First-principles data

* In4PAs2Sb (P-4m2, No. 115), Sb_i^0 center, supercell size: 32 atoms, reference: pure elements: MS-B86bl (remark: doubtful: it includes the strain energy of another functional's geometry) formation energy 2.82 eV